* (CH₃)₂NNH₂* → CH₃N(CH₂)NH₂* + H* on W(110): harmonic transition-state theory on r2SCAN+rVV10//rev-vdW-DF2 (remark: the same calculation in rev-vdW-DF2 missed its lab check on barriers) log10 of the forward rate constant in s⁻¹ (200 °C) 9.0, log10 of the forward rate constant in s⁻¹ (300 °C) 9.6, log10 of the forward rate constant in s⁻¹ (400 °C) 10.0, log10 of the backward rate constant in s⁻¹ (300 °C, per site at unit coverages) -0.5, log10 of the reaction probability per collision from the gas (300 °C) 0.0
* thermal ALD of Ru on Ru(0001) from RuOF4, then SiH4, doses: 10 Pa for 2 s then 100 Pa for 10 s, with 5 s purges: a mean-field microkinetic model on RPBE//rev-vdW-DF2 (worse than guessing on published processes) (remark: this model missed its lab check; some by-products' volatility is assumed) lowest temperature of the ALD window (scanned from 50 to 400 °C) 325 °C, highest temperature of the ALD window (scanned from 50 to 400 °C) 400 °C
* amorphous multicomponent oxide with In, Ga and Zn cations in a mole ratio of 1:1:4, O atom (bonded to 1 In, 1 Ga and 2 Zn at 1.90 to 2.17 Å), defect-free, melt-quenched sample 1: LAK on r2SCAN geometries (remark: such values missed their lab check; a learned potential made the glass) quadrupole coupling C_Q of ¹⁷O -2.18 MHz
* B4 ZnO with 4.17 uncompensated O vacancies per 100 O sites, supercell of Zn₄₈O₄₆, σij = 0 for all components: HSE06 on r2SCAN+rVV10 geometries (remark: this method missed its lab check) computed band gap (counting any defect levels) 2.78 eV